Computed values

When an In atom (neighbours O at 2.08, 2.09, 2.14 and 2.31 Å; H at 2.07 Å; nearest metal Ga at 2.95 Å; 1.93 Å from the defect) at an O vacancy holding one H (charge 0; as H on metal; the missing O was bonded to 1 In and 2 Ga; nearest metals Ga at 1.9 Å, In at 1.9 Å, Ga at 2.1 Å, Ga at 3.1 Å and Ga at 3.6 Å) in amorphous In-Ga-Zn oxide (In:Ga:Zn = 2:3:1) is calculated with LAK on r2SCAN geometries (remark: a learned potential made the glass; this form is never the stable one in HSE06), the s contribution to the local spin moment in the PAW sphere is 0.041 electrons, the p-orbital spin population in the atom's PAW sphere is 0.028 electrons and the on-site d spin population (PAW sphere) is 0.006 electrons. We ran RPBE//r2SCAN+rVV10 on the reaction In* + 3 F* + 3 Hhfac(g) → In vacancy + In(hfac)3(g) + 3 HF(g) at a top In atom (originally bonded to 6 F) on (01-12)-oriented InF3 surface (lateral cell area of 1.17 nm²) (remark: r2SCAN+rVV10 missed its lab check on which materials etch) and found that its overall reaction energy per atom removed is 2.46 eV. When the reaction Si2H6(g) → Si2H5* + H* (dissociative adsorption) at the two atoms of one dimer (bare Si and bare Si) on 2×1-reconstructed Si(001), otherwise Br-terminated (2.36 nm² slab cell) is calculated with transition-state theory on HSE06-D3(BJ)//r2SCAN+rVV10 (remark: r2SCAN+rVV10 missed its lab check on barriers), the log10 of the rate constant in s⁻¹ from the adsorbed state at 1000 °C is 11.8. We ran r2SCAN+rVV10 on the tetragonal (P42/nmc) phase of Hf0.5Zr0.5O2 doped with Ni on 6.25% of cation sites, with 3.12% of the O sites vacant for charge compensation (fully relaxed, single Hf15Zr15Ni2O62 SQS) (remark: the tetragonal cell is distorted, and is tetragonal only on average) and found that its mass density is 8.108 g/cm³ and its effective phonon frequency of the polar modes is 226 cm⁻¹. When Zr_1 on monolayer MoS2 is calculated with HSE06//r2SCAN+rVV10 (remark: the same calculation in r2SCAN+rVV10 missed its lab check on barriers; the adatom is metastable, as it's lower once it enters or rearranges the surface; it may sink or react before it hops; assumes that the spin changes freely along the path), the hopping barrier along the easiest diffusion direction is 0.663 eV. We ran rev-vdW-DF2 on AlCl3 adsorbed on Al/Ni-terminated NiAl(110) and found that its nearest-neighbour Al_ads–Ni_surf distance is 2.33 Å, its nearest-neighbour distance from adsorbate Al to surface Al is 3.09 Å, its nearest-neighbour Cl_ads–Al_surf distance is 2.48 Å and its longest intra-adsorbate Al-Cl bond length is 2.27 Å. When an O atom (neighbours Ga at 1.88 Å (which has 4 O), Ga at 1.89 Å (4 O), In at 2.17 Å (5 O); H at 2.22 Å; 2.22 Å from the defect) at interstitial H (charge 0; as H on metal; nearest metals Zn at 1.8 Å, Ga at 2.1 Å, Ga at 2.4 Å, Ga at 2.6 Å and Ga at 3.3 Å) in a-InGaZnO4 cooled at a rate of 3 × 10¹² K/s is calculated with DFT-r2SCAN (remark: a learned potential made the glass; the structure isn't a minimum in HSE06; this form is never the stable one in HSE06), the s contribution to the local spin moment in the PAW sphere is 0.004 electrons and the p-orbital spin population in the atom's PAW sphere is 0.068 electrons. We ran ωB97M-V//ωB97X-D3(BJ) on the gas-phase reaction MoF3(NH2)⁻ → MoF3⁻ + NH2 (remark: not checked against measurements; a ground state's spin is unsure) and found that its 0 K dissociation energy is 3.28 eV. When a Cl atom (bonded to Ta, and to Si of the surface; one of 2 alike) of intact adsorbed TaCl5 on CoSi2(111) (bare, Si-Co-Si termination) (adsorbed at an areal density of 0.91/nm²) is calculated with r2SCAN+rVV10 (remark: at best metastable, as a reacted form is lower), the bonded Cl–Ta distance is 2.61 Å, the length of the Cl-Si bond to the substrate is 2.20 Å and the vertical distance above the highest heavy atom of the adsorbate-free surface is 2.1 Å. We ran RPBE on r2SCAN geometries on vacancy-mediated migration of silver in orthorhombic NiSi (Pnma, no. 62) (at a Ni lattice site with a paired Ni vacancy, cell axes ordered b < a < c) (remark: the same calculation in r2SCAN missed its lab check; an upper bound) and found that its extrinsic diffusion activation energy (fixed vacancy concentration) is 2.18 eV. We ran r2SCAN+rVV10 on single Sr atom on free-standing graphene with a C monovacancy (at the relaxed adatom position) and found that its Bader charge of Sr is 1.47 e, its Hirshfeld atomic spin moment, Sr is 0.00 μ_B, its net magnetic moment (spin) is 0 μ_B and its closest Sr–C distance is 2.44 Å. When Zr on Hf's site next to a vacancy of O in monoclinic HfO2 (P21/c) (on the O site with 4 Hf neighbours at a mean 2.20 Å, net spin 1 μB at charge +1 and 0 μB at charge 0, in a metastable form at charge +1) is calculated with DFT-r2SCAN, the configuration-coordinate difference ΔQ between the q = +1 and q = 0 equilibrium geometries is 2.71 amu^½ Å and the maximum ionic displacement between the +1 and 0 charge states is 0.10 Å.